DFT results

Calculations on NiMg2Ge in P63/mmc with r²SCAN yield a calculated energy band gap of 0.00 eV. With HSE06, we obtain for BiHoRb2S4 in P2/m (remark: 4f levels left out) a calculated energy band gap of 2.75 eV. With HSE06, we obtain for BiCmV2O8 in I-4m2 a calculated energy band gap of 4.16 eV. With r2SCAN+rVV10, we obtain for RhCuAg2Cl6 in P1 a calculated energy band gap of 1.07 eV. With r²SCAN, we obtain for RhMn3P2 in Pmc21 a calculated energy band gap of 0.00 eV. Calculations on FrBr in Fm-3m with HSE06 yield a calculated energy band gap of 5.01 eV. Calculations on CdSrLi2Cl6 in C2/c with HSE06 yield a calculated energy band gap of 5.55 eV. With HSE06, we obtain for Al7S10 in R32 a calculated energy band gap of 3.68 eV. With HSE06, we obtain for LiCaBiCl6 in P-31c a calculated energy band gap of 5.06 eV. Calculations on CeCaNaBr6 in P-31c with HSE06 yield a calculated energy band gap of 4.82 eV. Calculations on TaIrTe4 in Pmn21 with HSE06 yield a calculated energy band gap of 0.00 eV. Calculations on Tl5U2Br12 in C2/m with r2SCAN+U yield a calculated energy band gap of 0.00 eV. Calculations on Pt2Fr3O4 in Cmcm with HSE06 yield a calculated energy band gap of 1.03 eV. With HSE06, we obtain for InAlF6 in P-31c a calculated energy band gap of 7.57 eV. Calculations on IrSF in R3m with HSE06 yield a calculated energy band gap of 2.34 eV. Calculations on CaGeP2 in C2/c with HSE06 yield a calculated energy band gap of 1.54 eV. With HSE06, we obtain for Ni2MnTi3P6O24 in R3 a calculated energy band gap of 2.14 eV. With HSE06, we obtain for C7H8N2 in I-4 a calculated energy band gap of 4.62 eV. With r²SCAN, we obtain for NbHfB4 in Immm a calculated energy band gap of 0.00 eV. With GW (G₀W₀@r2SCAN), we obtain for Ca2BiFeO6 in C2/m a calculated energy band gap of 1.73 eV. Calculations on C12H10Br2FeN2O6 in P21/c with HSE06 yield a calculated energy band gap of 2.25 eV. Calculations on Tm6SeO12 in R-3 with HSE06 (remark: 4f levels left out) yield a calculated energy band gap of 3.85 eV. With HSE06, we obtain for C12H10N4O3 in P-1 a calculated energy band gap of 2.73 eV. With r²SCAN, we obtain for Sn2Au15Ba2 in R-3m a calculated energy band gap of 0.00 eV. With HSE06, we obtain for Pu2LiK3S6 in C2/m a calculated energy band gap of 1.65 eV. With HSE06, we obtain for Ba2V4Te3O18 in C2/c a calculated energy band gap of 4.20 eV. With HSE06, we obtain for Pd3Pb2Te2 in Pmmn a calculated energy band gap of 0.00 eV. With r2SCAN+U, we obtain for PuPbLiO5 in C2/c a calculated energy band gap of 1.81 eV. Calculations on Na3CaCO7P in P21/m with r²SCAN yield a calculated energy band gap of 5.01 eV. Calculations on CdHgTe2 in R3m with GW (G₀W₀@HSE06) yield a calculated energy band gap of 0.79 eV. Calculations on Sn2Au2Ba3 in C2/m with HSE06 yield a calculated energy band gap of 0.00 eV. Calculations on PtPd3Se8 in R-3m with HSE06 yield a calculated energy band gap of 0.00 eV.